Calculated properties

RPBE//rev-vdW-DF2 gives formation of cyclo[CH2CH2CH2CH2CH2CH]* and H* from cyclo[CH2CH2CH2CH2CH2CH2]* on the Ni(111) facet (remark: not checked against measurements) a ΔEr (each adsorbed species calculated separately) of 0.69 eV.

DD-r2SCAN predicts that interstitial Mo in wurtzite GaN (space group P63mc) (charge-state-specific ground-state geometry) (remark: not checked against measurements) has a lowest diagonal component of the elastic dipole tensor in its principal axes, for charge state +2 and a Fermi level at the valence band edge (positive if it swells the crystal) of 16.4 eV, a middle eigenvalue of the elastic dipole tensor, charge state +2, EF at the valence band maximum (positive for lattice expansion) of 23.1 eV and a P_max(q = +2, EF = E_VBM), largest eigenvalue of the elastic dipole tensor (positive = expansion) of 29.8 eV.

transition-state theory on RPBE//r2SCAN+rVV10 gives the ligand transfer F* + BCl3 → Cl* + BFCl2, which hands Cl to a top Sn atom (originally bonded to 5 O and 1 F) on fluorinated rutile SnO2(110) (9.3 F/nm²) (1.29 nm² slab cell) (remark: r2SCAN+rVV10 missed its lab check on barriers; its electronic state is in doubt; sensitive to the slab's thickness) a log10 of the pseudo-first-order rate constant in s⁻¹ per free site, from the gas at 1 Torr and 150 °C of -14.5, a log10 of the pseudo-first-order rate constant in s⁻¹ per free site, from the gas at 1 Torr and 250 °C of -11.6 and a log10 of the pseudo-first-order rate constant in s⁻¹ per free site, from the gas at 1 Torr and 350 °C of -9.6.

r2SCAN+rVV10 gives the reaction SiMe3(OMe) → SiMe3* + OMe* (with further changes of bonds; SiMe3(OMe) = methoxytrimethylsilane) on a-HfO2 slab with 6.7 surface OH per nm² (in-plane cell area 1.19 nm²) (remark: this method missed its lab check on barriers; a lower path may exist; one patch of a glass that a learned potential made) an ETS − EIS, with the adsorbed state as initial state (IS) of 1.29 eV and a transition-state level, with the zero of energy at the separated reactants of 0.01 eV.

PBEsol (partly with r2SCAN force constants) + T-matrix and Boltzmann transport predicts that substitutional Pd in cubic diamond (C) (charge state -1, 3 unpaired electrons, free-carrier scattering neglected) (remark: the same calculation in r2SCAN missed its lab check on dopants that give free carriers; leaves out scattering by the defect's spin or reorientation; from a small supercell, whose images affect the defect strongly) has a n_defect for a 10% reduction in κL at 300 K of 1.4e+18 per cm³ and a n_defect for a 50% reduction in κL at 300 K of 2.1e+19 per cm³.

LAK on r2SCAN geometries gives a Ga atom (neighbours O at 1.84, 1.85, 1.86 and 1.88 Å; nearest metal Ga at 3.10 Å; 4.0 Å from the defect) at an O vacancy (charge +1; the missing O was bonded to 3 Ga; nearest metals Ga at 1.7 Å, Ga at 1.9 Å, Ga at 2.0 Å, Ga at 3.1 Å and Ga at 3.4 Å) in amorphous Ga2O3 (remark: not checked against measurements; a learned potential made the glass; the isotropic part lacks core polarization; this form is never the stable one in HSE06) an A_iso(⁶⁹Ga) of 115 MHz, a principal ⁶⁹Ga hyperfine coupling constant of smallest magnitude of 112 MHz, a ⁶⁹Ga hyperfine tensor eigenvalue of second-largest magnitude of 112 MHz and a largest-magnitude principal value of the ⁶⁹Ga hyperfine tensor of 122 MHz.

ωB97X-D3(BJ) predicts that gaseous Ti(CF3)(OMe)3⁻ (doublet, anion of: trimethoxo(trifluoromethyl)titanium) has a lowest Hirshfeld spin density on a single methoxy group of 0.01 and a maximum Hirshfeld spin population on a single methoxide ligand of 0.05.

r2SCAN meta-GGA predicts that the complex formed by interstitial F and interstitial F in diamond-cubic Ge (space group Fd-3m) (experimental lattice constants, q = 0) has a mean Bader charge per atom for 2 Ge atoms lying 1.7 Å from the defect center of 0.62 e, a mean Bader charge per atom for 4 Ge atoms lying 3.1 Å from the defect center of 0.02 e, a mean Bader charge per atom for 2 Ge atoms lying 3.4 Å from the defect center of 0.03 e, a mean Bader charge per atom for 4 Ge atoms lying 4.1 Å from the defect center of 0.03 e, a mean Bader charge per atom for 2 Ge atoms lying 4.2 Å from the defect center of 0.02 e and a mean Bader charge per atom for 2 Ge atoms lying 5.3 Å from the defect center of -0.01 e.